DFT results

Formula & Case & Theory & Remark & Harmonic vibrational frequency [cm^-1] \\
\hline
low-cristobalite SiO2(101) (single-silanol coverage: 4.9 nm⁻²) & band of the bend of OH bonded to Si and Zr (mixed with the bend of OH bonded to Si; Si-O stretch of OH bonded to Si; one mode per cell) at the reacting site before the step Zr-O-H* + HfCl4 → Zr-O-HfCl3* + HCl (earlier: ZrCl4 binds at O-H and loses Cl as HCl, then H2O replaces the grafted group's Cl with OH, releasing HCl (three times)), simulation cell of 1.6 nm² & r2SCAN+rVV10 & such values missed their lab check in r2SCAN+rVV10 & 992 \\